Formula  Symmetry  Method  Result
CuCdGeO4  P4122  HSE06 hybrid DFT  largest atomic moment 0.76 μB; magnetisation 0.00 T; lead of parallel spins over the best other order -6 meV per magnetic atom
RhIrO4  Cmmm  r2SCAN meta-GGA  largest atomic moment 0.18 μB; magnetisation 0.00 T; size of the spin polarisation at Fermi level 0.00 %; lead of parallel spins over the best other order -6 meV per magnetic atom